Simulation summary

1. Ni2PAs [Amm2], Amm2 order with 61% unlike pairs: MACE-MPA-0 (machine-learned potential) total energy minus that of the Amm2 configuration in which 39% of pairs are unlike 14.84 meV atom⁻¹